First-principles data

| Compound | Symmetry | Case | Theory | Remark | Result |
|---|---|---|---|---|---|
| amorphous In-Ga oxide (In:Ga = 2:1) | - | O atom (of a hydroxyl; neighbours Ga at 2.18 Å (which has 6 O), In at 2.22 Å (5 O), In at 2.45 Å (6 O); H at 0.967 Å; 0.97 Å from the defect) at an O vacancy holding two H (charge +2; as one H on metal and a hydroxyl; the missing O was bonded to 2 In and 1 Ga; nearest metals Ga at 1.9 Å, In at 2.2 Å, In at 2.2 Å, In at 3.4 Å and In at 3.7 Å) | r2SCAN ΔSCF | a learned potential made the glass; without the cell's charged background, about 0.2 eV higher per unit of positive charge | O 1s binding energy relative to the average for oxygen in the defect-free film 1.77 eV |
| elementary step C₂H₂* → CHC* + H* on D0₂₃-type ZrAl₃(110) with Al termination | - | - | RPBE//rev-vdW-DF2 | - | energy barrier for the surface reaction from the adsorbed initial state 1.67 eV; apparent activation barrier, referenced to the gas-phase reactant -0.19 eV |
| Si(100)-2×1 with the dangling bond of every dimer atom saturated by one H | - | etch step (*Si)2(*SiH)SiH + H(g) → (*Si)2SiH2 + *SiH (H• breaking the Si-Si dimer bond; doped with P; P in place of a subsurface Si, two bonds from the site), in-plane cell area of 1.18 nm² | r2SCAN+rVV10 | a state is metallic, and so sensitive to the k-mesh; for very heavy doping, and the dopant's effect is uncertain by about 0.1 eV | zero-point vibrational energy (ZPVE) contribution to the reaction energy from isolated reactants to product 0.17 eV |
| boron diffusion from below toward the W(100) surface | - | 1.2 B atoms/nm², from the most stable subsurface site within 2.15 Å of the surface to the most stable surface site | RPBE + harmonic transition-state theory on rescaled rev-vdW-DF2 geometries and vibrations | not checked against measurements; a host atom moved far off its site; the saddle leads to a state with a displaced host atom | log₁₀ rate constant (s⁻¹) at 200 °C 5.7; log₁₀ rate constant (s⁻¹) at 300 °C 7.1; log₁₀ rate constant (s⁻¹) at 400 °C 8.0 |
| MgO | Fm-3m | Ag on Mg's site, charge +1, spin 1, about Oh symmetry, nucleus: Ag with 6 O at 2.15 Å, part of the defect and with the most spin | PBEsol on HSE06 geometries | - | net unpaired spin inside the atomic Voronoi polyhedron 0.721 electrons |
| Cl-terminated Si₀.₅Ge₀.₅(100)-(2×1) with one Cl per dimer atom | - | etch step (*Si)GeCl3 + *Si-Cl → *Si-*Si + GeCl4(g), where the two that stay were already bonded before the step (GeCl4 leaving, with a neighbour's Cl; once the site has reacted with 2 HCl), Ge site, reactant r(Ge-Cl) = 2.15, 2.15, 2.15 Å and r(Ge-Si) = 2.43 Å, rupture of the 2.43 Å bond, A_cell = 1.22 nm² | HSE06-D3(BJ)//r2SCAN+rVV10 | includes the strain of a crowded layer; its k-points omit Γ, so the gap may be too wide; may include the relief of strain in an etched pit; one random arrangement of the alloy | calculated post-step slab gap (thin slab, incl. surface states, free of gaseous products) 1.51 eV; highest occupied energy level of the slab relative to vacuum after the reaction step and removal of any gaseous product -6.53 eV; E_LUMO − E_vac of the slab (after the step, any gaseous product desorbed) -5.02 eV |
| a-MgSiO₃ | - | one Ne atom, energetically preferred site in one glass model, centered 2.33 Å from the nearest atom of the unperturbed network, closest approach Ne–O at 2.54 Å | r2SCAN+rVV10 | not checked against measurements; a learned potential made the glass | incorporation energy relative to the isolated gas species (negative if bound) 0.08 eV; zero-point energy (ZPE) contribution to the energy of solution 0.02 eV |
| the aqueous oxidation of the Si-Si bond of SiH(NH2)2-SiH3 (a cluster model of silicon-rich nitride) by peracetic acid | - | 3 further explicit waters, etchant at 1 mol/L, multistep oxidation | r2SCAN-D4/SMD//B3LYP-D4 | this method missed its lab check | G(reactant complex) − G(separated reactants) at 25 °C 13.0 kJ mol⁻¹; Gibbs free energy of the first transition state (Si-O bond formation) relative to the separated reactants at 25 °C 26.0 kJ mol⁻¹; ΔG(INT) vs. separated reactants (adduct, 25 °C) -24.4 kJ mol⁻¹; Gibbs free energy of TS2 relative to separated reactants (formation of 2 Si–O bonds, Si–Si and O–O cleavage, 25 °C) -30.5 kJ mol⁻¹; free energy of the product complex with respect to the isolated reactants at 25 °C -585.5 kJ mol⁻¹ |
| dissociation of Al(CH₃)₂Cl* into Al(CH₃)Cl* and CH₃* on the Al/Sc-terminated Al₃Sc(111) surface precovered with 10.3 Sc atoms per nm² | - | A = 1.16 nm² | RPBE//rev-vdW-DF2 | the surface itself rearranges; the program warned about an electronic state; an adsorbed state may be short-lived; it may split as it lands; the barrier may be too high, as the path starts above the reactants' lowest state | energy barrier for the surface reaction from the adsorbed initial state 1.00 eV |
| alpha-Al₂O₃ | No. 167 | Re(Al) center, charge +2, spin 1, about C1 symmetry, nucleus: O with 3 Al at 1.88 to 2.05 Å and 1 Re at 1.95 Å, 1.95 Å from the atom with the most spin | DFT-HSE06 | - | a_iso(¹⁷O) -3.22 MHz; anisotropic ¹⁷O hyperfine coupling constant b (A∥ = a + 2b) 5.32 MHz; e²qQ/h for ¹⁷O -3.05 MHz; quadrupole asymmetry parameter 0.73; net unpaired spin inside the atomic Voronoi polyhedron 0.129 electrons; s-projected spin magnetization within the atom's PAW sphere 0.001 electrons |
| a Si dangling bond (backed by two Si and one O) with added O near the interface of HfO2/SiO2 on Si(001) | - | 0.5 Å into the Si from interface 4, the lower (001) face of Si against SiO2 | DFT-HSE06 | one site in one model; shallow levels aren't counted; a lower structure may be missing; the passivant also bonds to other atoms; includes a wider rearrangement of the stack | charge state of lowest formation energy over the whole Si band gap -1 e |
| amorphous oxide with a metal composition of In:Ga:Zn = 1:1:4 | - | O atom (bonded to 1 In, 1 Ga and 1 Zn; 3.93 Å from the defect) at interstitial H (charge +1; as a hydroxyl; nearest metals Zn at 2.3 Å, Ga at 2.6 Å, Ga at 2.7 Å, In at 2.9 Å and Zn at 2.9 Å) | DFT-r2SCAN | not checked against measurements; a learned potential made the glass; without the cell's charged background, about 0.2 eV higher per unit of positive charge; with the core hole its sign may differ | O 1s BE shift (initial state only) vs. mean O BE of the defect-free film -0.26 eV; change in the atom's initial-state O 1s binding energy on introducing the defect 0.08 eV |
| S-for-Si substitution at the Si-terminated NiSi₂(111)/Ta-terminated TaN(0001) (WC-type) CSL interface | - | substitution at the most compressed Si site, coverage one solute per 0.88 nm², 7 and 12 surface cells matched, relative rotation 10.9°, TaN strained -1% and -1% | DFT-r2SCAN | not checked against measurements; an idealized interface, with no sites tried inside the TaN | ΔE_seg from a substitutional site in bulk NiSi₂ (negative = attractive) 0.00 eV |
| (111) twin grain boundary in MnP-type NiSi decorated with interstitial F atoms | - | solute concentration per unit boundary area: 0.88 nm⁻² | DFT-PBEsol | not checked against measurements | segregation energy at the most favorable site relative to the corresponding bulk NiSi site, negative if segregating -1.85 eV |
| As-vacancy defect near the interface of pseudomorphically strained Al₀.₂₅Ga₀.₇₅As on GaAs(001) | - | distance into Al₀.₂₅Ga₀.₇₅As from interface 1: 2.1 Å, first coordination shell of 1 Al and 3 Ga | DFT-HSE06 | one site in one model; this method missed its lab check | isotropic 27Al hyperfine parameter at the most spin-polarized atom in charge state +2 161.7 MHz |
| amorphous In-Zn oxide (In:Zn = 1:1) | - | O atom (neighbours Zn at 2.04 Å (which has 5 O), In at 2.11 Å (6 O), In at 2.18 Å (3 O), In at 2.23 Å (6 O); 3.4 Å from the defect) at an O vacancy (charge 0; the missing O was bonded to 2 In and 2 Zn; nearest metals In at 1.4 Å, Zn at 1.7 Å, In at 2.6 Å, Zn at 2.7 Å and Zn at 3.0 Å) | LAK with a full core hole on r2SCAN geometries | such values missed their lab check; a learned potential made the glass; it may ionize in a larger cell | O K-edge absorption onset shift relative to the same atom without the defect -0.22 eV; O K-edge XANES centroid shift (same atom, with defect minus without) 0.20 eV |
| H₂O₂* → 2 OH* step on the Ir(111) surface at an EtCp precoverage of 1.9 per nm² | - | A = 1.61 nm² | r2SCAN+rVV10//rev-vdW-DF2 | the same calculation in rev-vdW-DF2 missed its lab check on clean surfaces' barriers; it binds differently on the clean surface; the clean surface's cell may differ in width | difference in gas-referenced transition-state energy between the covered and clean surfaces (covered − clean) -0.09 eV |
| AlH(C₂H₅)₂(g) + AlH₃(g) → 2 AlH₂(C₂H₅)(g) | - | - | collision theory for hard spheres 5 Å across | not checked against measurements; no saddle was found, and the real rate may be far lower; the pair may be trapped as a complex | upper bound on log10(k∞/cm³ molecule⁻¹ s⁻¹) at 100 °C -9.4; upper bound on log10(k∞/cm³ molecule⁻¹ s⁻¹) at 200 °C -9.3; upper bound on log10(k∞/cm³ molecule⁻¹ s⁻¹) at 300 °C -9.3; upper bound on log10(k∞/cm³ molecule⁻¹ s⁻¹) at 400 °C -9.2 |
| amorphous oxide with a metal composition of In:Ga:Zn = 2:3:1 | - | In atom (bonded to 6 O; 3.89 Å from the defect) at an O vacancy with one H 2.9 Å away (charge -1; as H on metal; the missing O was bonded to 1 In and 2 Ga; the metals nearest to the vacant site are Ga at 1.4 Å, Ga at 1.6 Å, In at 2.2 Å, Ga at 2.8 Å and Ga at 3.5 Å) | HSE06 on r2SCAN geometries | such values missed their lab check, which had only other elements; a learned potential made the glass; metals trap two of the electrons, and in HSE06 such forms are almost never as stable as charge +1; the sign means little, as η is near 1 | ¹¹⁵In quadrupolar coupling constant C_Q 179 MHz |
| O diffusion toward the bulk at the Si-terminated ZrSi₂(021) surface | - | c shortest, b longest, most weakly held atom of an adsorbed O layer, 4.9 atoms per nm² (3 per cell), remainder left on the surface, surface minimum to subsurface minimum (≤ 2.58 Å), both lowest-energy sites | rev-vdW-DF2 | not checked against measurements | effective barrier for the overall process, ZPE not included 1.71 eV; ΔZPE‡ -0.03 eV; attempt frequency at 300 °C 6.4e+12 s⁻¹ |
| amorphous ternary oxide containing indium and gallium in a mole ratio of 1 to 2 | - | Ga atom (bonded to 4 O; 3.61 Å from the defect) at interstitial H (charge -1; as H on metal; nearest metals Ga at 1.8 Å, In at 2.0 Å, In at 2.1 Å, Ga at 3.0 Å and Ga at 3.6 Å) | DFT-r2SCAN | such values missed their lab check; a learned potential made the glass; usually not the lowest form at this charge | ⁷¹Ga QCC (C_Q) -15.9 MHz; η (EFG) 0.44 |
| one Li atom on free-standing pristine monolayer 1H-WSe2, at 2% biaxial tension | - | - | r2SCAN+rVV10 | not checked against measurements | cross-layer diffusion barrier starting at the landing site 2.68 eV |
| solution-phase equilibrium [Pb(H₂PO₄)(H₂O)₄]⁺ ⇄ [Pb(HPO₄)(H₂O)₄] + H⁺ (solvent: water) | - | ligand, in any protonation state: phosphate | DLPNO-CCSD(T)/CBS//B3LYP-D4 plus ωB97M-V/SMD solvation with no outer waters and a literature proton hydration energy | the same calculation in ωB97M-V/SMD missed its lab check; the method's mean absolute error on like measurements is 4.4 log units | pKa value at 25 °C 5.5 |
| amorphous InGaZnO4 of low density (5.53 g/cm³) | - | In atom (with a share of the trapped electrons; neighbours O at 2.08, 2.26, 2.28, 2.37 and 2.38 Å; nearest metal Ga at 2.72 Å; 1.91 Å from the defect) at an O vacancy (charge 0; the missing O was bonded to 2 In and 2 Ga; nearest metals Ga at 1.8 Å, In at 1.9 Å, Ga at 2.4 Å, In at 2.6 Å and Ga at 3.4 Å) | DFT-r2SCAN | not checked against measurements; a learned potential made the glass; with the core hole its sign may differ | In 1s BE shift (initial state only) vs. mean In BE of the defect-free film 0.10 eV; change in the atom's initial-state In 1s binding energy on introducing the defect -0.04 eV |